First-principles data

r2SCAN molecular dynamics run on gallium phosphide (GaP) (F-43m, cubic), struck P lattice atom, bonded to 4 Ga, 144-atom cell at 0 K, kicked along [0.17 -1 0.01], 48° from pointing at a bonded neighbour, on a line that passes 1.6 Å from the Ga atom 4.2 Å ahead, one trajectory after a recoil of 17.2 eV finished: primary knock-on atom (PKA) kinetic energy E_k at a simulation time of 435.99 fs = 0.02 eV